Calculated properties

monoclinic HfO2 [P21/c], Al on Hf's site next to Nb on Hf's site, in its lowest form at each charge | hybrid DFT (HSE06) (remark: its two charges lie on unlike sites or axes; not checked against measurements) | charge-state transition level (0/-1) referenced to the VBM: 4.10 eV | shift per unit pressure of the (0/-1) defect level measured from the valence band edge, E_T − E_V: 15 meV/GPa | pressure coefficient of E_C − ε(0/-1): -14 meV/GPa
amorphous indium gallium zinc oxide with an atomic ratio of In:Ga:Zn = 2:1:3, H atom (of a hydroxyl; nearest O at 0.977 and 1.97 Å; its O has Zn at 2.01 Å (which has 4 O), In at 2.24 Å (4 O)) at interstitial H (charge -1; as a hydroxyl; nearest metals Zn at 2.5 Å, In at 2.7 Å, Zn at 2.7 Å, Zn at 2.8 Å and In at 3.1 Å) | LAK on r²SCAN geometries (remark: such values missed their lab check, which had only other elements; a learned potential made the glass; metals trap two of the electrons, and in HSE06 such forms are almost never as stable as charge +1; includes a lasting rearrangement of the glass) | C_Q (e²qQ/h) of ²H: 0.260 MHz | quadrupole asymmetry parameter η: 0.02
Si-C bond cleavage of the SiF3-C6H5 cluster by the OH⁻ anion in aqueous solution (pristine or plasma-exposed low-k film model), 3 further explicit waters, etchant at 1 mol/L, associative path | LC-ωPBE-D3(BJ)/SMD//B3LYP-D4 (remark: this method missed its lab check) | free-energy difference at 25 °C (first intermediate, an adduct, minus separated reactants): -63.3 kJ mol⁻¹ | Gibbs free energy of TS2 (Si–O bond formation) relative to the separated reactants at 25 °C: -21.9 kJ mol⁻¹ | Gibbs energy ΔG of the 2nd intermediate (addition complex) relative to the infinitely separated reactants at 25 °C: -22.9 kJ mol⁻¹ | TS3 ΔG relative to infinitely separated reactants, Si-C cleavage and H transfer, 25 °C: 71.4 kJ mol⁻¹ | free energy of the product complex with respect to the isolated reactants at 25 °C: -159.1 kJ mol⁻¹
amorphous InGaZnO4 (cooled at 270 K/ps), O atom (neighbours Zn at 1.86 Å (which has 3 O), Ga at 1.92 Å (4 O), Zn at 2.14 Å (5 O), In at 2.27 Å (5 O); 3.47 Å from the defect) at an O vacancy (charge +2; the missing O was bonded to 1 In and 2 Zn; nearest metals Zn at 2.6 Å, Zn at 2.7 Å, In at 3.1 Å, Zn at 3.5 Å and Ga at 3.6 Å), 1 eV broadening, energy scale calibrated to ZnO's measured peak | r²SCAN with half a core hole (remark: such values missed their lab check; a learned potential made the glass; includes a lasting rearrangement of the glass) | position of the 5th of 5 absorption peaks at the O K edge: 546.0 eV
the aqueous reaction HOCl + SiH2(OH)(AsH2) → HCl + SiH2(OH)(OAsH2), undissociated molecules at 1 mol/L in pure water, no explicit solvent | DLPNO-CCSD(T)/CBS//B3LYP-D4 plus ωB97M-V/SMD solvation (remark: checked against only a few measurements) | ΔG at 25 °C: -302.1 kJ mol⁻¹
C–H scission step C5H5(a) → cyclo[CCHCHCHCH](a) + H(a) on the RuAl(110) slab with Al/Ru termination | optB88-vdW//rev-vdW-DF2 (remark: the same calculation in rev-vdW-DF2 missed its lab check) | energy barrier for the surface reaction from the adsorbed initial state: 0.61 eV
Sr-doped antipolar orthorhombic Pbca Hf0.5Zr0.5O2 with 3.12% Sr on the cation sites and 1.56% charge-compensating O vacancies on the O sites, clamped to the polar phase's (111) plane at +1% biaxial strain, in its own lowest orientation, one quasi-random Zr16Hf15SrO63 cell | r²SCAN+rVV10 (remark: not checked against measurements) | total energy difference with respect to the Pca2_1 ferroelectric film: -10.7 meV per formula unit
wurtzite ZnO, Bi atom occupying a Zn lattice site (BiZn), net spin 1 μB at charge +2 and 0 μB at charge +1 | HISS | configuration coordinate displacement ΔQ for the +2/+1 transition: 1.63 amu^½ Å | maximum ionic displacement between the +2 and +1 charge states: 0.15 Å